Formula	Case	Theory	Remark	Result
diamond-cubic Ge	substitutional magnesium impurity, in its lowest form at each charge	HSE06	-	change in charged-state formation energy at E_F = VBM, q = -2, hydrostatic ΔV/V = -1.5% 84 meV; change in charged-state formation energy at E_F = VBM, q = -2, hydrostatic ΔV/V = +1.5% -85 meV; change in defect formation energy at -2% biaxial strain in the (001) plane, most favorable orientation, charge state -2, Fermi level at the VBM -72 meV; change in defect formation energy at +2% biaxial strain in the (001) plane, most favorable orientation, charge state -2, Fermi level at the VBM -520 meV; formation enthalpy change of the defect in charge state -2 with uniaxial loading along [110] to -1% strain, preferred orientation, Fermi energy at the valence-band edge -103 meV; formation enthalpy change of the defect in charge state -2 with uniaxial loading along [110] to +1% strain, preferred orientation, Fermi energy at the valence-band edge -126 meV
wurtzite GaN	gold in an interstitial position, in its lowest form at each charge	HSE06	not checked against measurements	change in charged-state formation energy at E_F = VBM, q = +2, hydrostatic ΔV/V = -1.5% 468 meV; change in charged-state formation energy at E_F = VBM, q = +2, hydrostatic ΔV/V = +1.5% -453 meV; formation energy at +2% (001) biaxial strain relative to the unstrained crystal, charge state +2, Fermi level at the valence band maximum -814 meV; formation enthalpy change of the defect in charge state +2 with uniaxial loading along [100] to +1% strain, preferred orientation, Fermi energy at the valence-band edge -133 meV
4H-SiC	ruthenium on the silicon site, in its lowest form at each charge	HSE06	not checked against measurements	change in charged-state formation energy at E_F = VBM, q = -1, hydrostatic ΔV/V = -1.5% 133 meV; change in charged-state formation energy at E_F = VBM, q = -1, hydrostatic ΔV/V = +1.5% -129 meV; formation energy at -2% (001) biaxial strain relative to the unstrained crystal, charge state -1, Fermi level at the valence band maximum 128 meV; formation energy at +2% (001) biaxial strain relative to the unstrained crystal, charge state -1, Fermi level at the valence band maximum -312 meV; formation enthalpy change of the defect in charge state -1 with uniaxial loading along [100] to -1% strain, preferred orientation, Fermi energy at the valence-band edge -28 meV; formation enthalpy change of the defect in charge state -1 with uniaxial loading along [100] to +1% strain, preferred orientation, Fermi energy at the valence-band edge -81 meV
wurtzite AlN	chromium on the aluminum site, in its lowest form at each charge	HSE06	not checked against measurements	formation energy change ΔE_form of the defect in charge state 0 for a -1.5% hydrostatic change in cell volume 56 meV; formation energy change ΔE_form of the defect in charge state 0 for a +1.5% hydrostatic change in cell volume -54 meV; formation energy at -2% (001) biaxial strain relative to the unstrained crystal, q = 0 194 meV; formation energy at +2% (001) biaxial strain relative to the unstrained crystal, q = 0 -217 meV; E_form(ε = -1%) − E_form(ε = 0), uniaxial σ ∥ [100], q = 0, lowest-energy orientation 12 meV; E_form(ε = +1%) − E_form(ε = 0), uniaxial σ ∥ [100], q = 0, lowest-energy orientation -66 meV